Computed values

[r2SCAN meta-GGA] amorphous oxide of In and Ga in the atomic ratio 1:2, O atom (bonded to 1 In and 2 Ga; 3.64 Å from the defect) at interstitial H (charge +1; as a hydroxyl; nearest metals Ga at 2.4 Å, In at 2.6 Å, In at 2.7 Å, In at 3.0 Å and Ga at 3.1 Å) (remark: not checked against measurements; a learned potential made the glass; without the cell's charged background, about 0.2 eV higher per unit of positive charge; with the core hole its sign may differ): initial-state contribution to the O 1s binding energy shift from the average over O atoms in the defect-free film = 0.58 eV, O 1s binding energy shift without final-state effects, relative to the same atom in the absence of the defect = 0.21 eV